DFT-LDA run on HfZrBr4Cl2 [C2] (remark: doubtful) finished: DOS within ~0.4 eV of EF = 0.637 states/eV per atom
DFT (PBEsol) run on Nb5Si3 [P63/mcm], Bi substituting for Si, 1 in 12 finished: DOS within ~0.4 eV of EF = 0.624 states/eV per atom
HSE06 hybrid DFT run on Z phase (NbCrN), neutral vacant Nb site (Va_Nb), 24 atoms per supercell finished: DOS within ~0.4 eV of EF = 0.280 states/eV per atom
HSE06 hybrid DFT run on Zr₆CoSe₂ [P31m], neutral vacant Zr site (Va_Zr) (14-fold site), 27 atoms per supercell finished: DOS within ~0.4 eV of EF = 0.537 states/eV per atom